Q: What does r2SCAN give for Ag3CuF8 (R-3m)?
A: The nearest-neighbour Cu–F distance is 1.91 angstrom and the nearest-neighbour Ag–F distance is 2.16 angstrom.

Q: What does r2SCAN+U give for KTl2VF6 (P21/c)?
A: The nearest-neighbour V–F distance is 1.93 angstrom, the nearest-neighbour K–F distance is 2.56 angstrom and the nearest-neighbour Tl–F distance is 2.71 angstrom.

Q: What does r2SCAN give for tetragonal Au4 In1 Y2 Zn1 (No. 123)?
A: The nearest-neighbour Au–Zn distance is 2.93 angstrom, the nearest-neighbour Y–Au distance is 2.93 angstrom and the nearest-neighbour Au–In distance is 3.02 angstrom.

Q: What does r2SCAN+rVV10 give for trigonal Br1 Ga1 Hg1 Se1 (No. 156)?
A: The nearest-neighbour Ga–Br distance is 2.27 angstrom, the nearest-neighbour Ga–Se distance is 2.45 angstrom and the nearest-neighbour Hg–Br distance is 3.61 angstrom.

Task: estimate the r2SCAN result for rhombohedral Ga1 Hf2 N1 (No. 160).
Answer: nearest-neighbour Hf–N distance 2.22 angstrom and nearest-neighbour Hf–Ga distance 2.88 angstrom

Task: estimate the r2SCAN result for UCu2As2 (P-3m1).
Answer: nearest-neighbour Cu–As distance 2.44 angstrom and nearest-neighbour U–As distance 2.90 angstrom

Q: What does r2SCAN give for tetragonal Ge2 Ru1 Y2 (No. 127)?
A: The shortest Ge–Ge bond length is 2.57 angstrom, the nearest-neighbour Ru–Ge distance is 2.66 angstrom and the nearest-neighbour Y–Ge distance is 2.83 angstrom.

Task: estimate the r2SCAN+rVV10 result for orthorhombic Bi1 Na1 Pa1 S4 (No. 74).
Answer: nearest-neighbour Pa–S distance 2.72 angstrom, nearest-neighbour Na–S distance 2.73 angstrom and nearest-neighbour Bi–S distance 2.82 angstrom

Task: estimate the r2SCAN result for orthorhombic Al2 Mn1 U1 (No. 63).
Answer: nearest-neighbour U–Mn distance 2.01 angstrom and nearest-neighbour Mn–Al distance 2.60 angstrom

Q: What does r2SCAN+U give for orthorhombic Cu1 O2 Pd1 (No. 47)?
A: The nearest-neighbour Cu–O distance is 1.95 angstrom and the nearest-neighbour Pd–O distance is 2.03 angstrom.

Task: estimate the r2SCAN+rVV10 result for trigonal Mo2 Se4 Te2 W1 (No. 156).
Answer: nearest-neighbour Mo–Se distance 2.54 angstrom and nearest-neighbour W–Te distance 2.70 angstrom

Task: estimate the r2SCAN result for BaY4Zn5 (P4/mmm).
Answer: nearest-neighbour Y–Zn distance 3.01 angstrom and nearest-neighbour Ba–Zn distance 3.52 angstrom

Task: estimate the r2SCAN+rVV10 result for triclinic C$_{18}$H$_{14}$N$_2$O$_3$S (No. 2).
Answer: nearest-neighbour C–H distance 1.08 angstrom, nearest-neighbour O–N distance 1.29 angstrom, nearest-neighbour C–N distance 1.34 angstrom, shortest C–C bond length 1.36 angstrom and nearest-neighbour O–S distance 1.43 angstrom

Task: estimate the r2SCAN result for tetragonal Cu1 Hf10 Sb5 (No. 97).
Answer: nearest-neighbour Cu–Sb distance 2.77 angstrom, shortest Hf–Hf bond length 2.77 angstrom, nearest-neighbour Hf–Cu distance 2.86 angstrom and nearest-neighbour Hf–Sb distance 2.90 angstrom

Task: estimate the r2SCAN+U result for monoclinic O16 V9 Zn3 (No. 5).
Answer: nearest-neighbour V–O distance 1.91 angstrom and nearest-neighbour Zn–O distance 1.95 angstrom

Task: estimate the r2SCAN result for monoclinic Ca2 Ga1 Zn2 (No. 15).
Answer: shortest Zn–Zn bond length 2.57 angstrom, nearest-neighbour Zn–Ga distance 2.62 angstrom and nearest-neighbour Ca–Zn distance 3.06 angstrom

Task: estimate the r2SCAN+rVV10 result for triclinic C$_9$H$_{15}$NO$_2$ (No. 1).
Answer: nearest-neighbour H–N distance 1.03 angstrom, nearest-neighbour C–H distance 1.09 angstrom and nearest-neighbour C–O distance 1.22 angstrom

Task: estimate the r2SCAN+rVV10 result for Sn2P2Se6 (Pc).
Answer: nearest-neighbour P–Se distance 2.18 angstrom and nearest-neighbour Sn–Se distance 2.84 angstrom

Task: estimate the r2SCAN result for orthorhombic Co1 Fe2 Pt5 (No. 55).
Answer: nearest-neighbour Fe–Pt distance 2.63 angstrom and nearest-neighbour Co–Pt distance 2.66 angstrom

Task: estimate the r2SCAN result for tetragonal As1 Ba1 Ga1 Ir2 (No. 107).
Answer: nearest-neighbour Ir–As distance 2.43 angstrom, nearest-neighbour Ir–Ga distance 2.47 angstrom and nearest-neighbour Ba–As distance 3.41 angstrom

Task: estimate the r2SCAN result for SrPd2Sb (Pna21).
Answer: nearest-neighbour Pd–Sb distance 2.67 angstrom and nearest-neighbour Sr–Pd distance 3.11 angstrom

Task: estimate the r2SCAN result for tetragonal potassium niobium oxide.
Answer: nearest-neighbour Nb–O distance 1.85 angstrom and nearest-neighbour K–O distance 2.78 angstrom

Q: What does r2SCAN give for tetragonal Al1 B2 Fe5 Mn2 (No. 127)?
A: The nearest-neighbour Fe–B distance is 2.02 angstrom, the nearest-neighbour Fe–Al distance is 2.42 angstrom and the nearest-neighbour Mn–B distance is 2.44 angstrom.

Q: What does r2SCAN give for RuCuSn4 (I4/mcm)?
A: The nearest-neighbour Ru–Cu distance is 2.76 angstrom and the nearest-neighbour Ru–Sn distance is 2.79 angstrom.